Computed values

Compound  Symmetry  Functional  Formation enthalpy [eV per atom]  expt.
Hf3Co2PtPb3  P-6  DFT (PBE)  -0.22  -
zinc-blende CuCl  -  MACE-MPA-0 (machine-learned potential)  -0.48  formation enthalpy -137 kJ/mol, or -0.71 eV/atom (298 K)